formula, symmetry, case, theory, remark, result, experimental value
V2SbTeS, P21/m, -, SevenNet-l3i5 (machine-learned potential), -, bulk modulus 49 GPa, -
SnSSe, -, "neutral selenium-on-tin antisite defect in a sheet, 36-atom simulation cell, biaxially strained in-plane by +2.4%", HSE, doubtful, ionization potential 6.8 eV, -
LaScTe3, P3m1, "sheet, 1 layer", HSE, -, calculated smallest direct gap 1.923 eV, -
L12 Pt₃Fe, -, -, vdW-DF-cx, not the ground state, magnetic moment 1.0 μB/atom, "Pt3Fe (disordered fcc, Fm-3m): saturation moment per atom = 1 μB (disordered by cold working, low temperature)"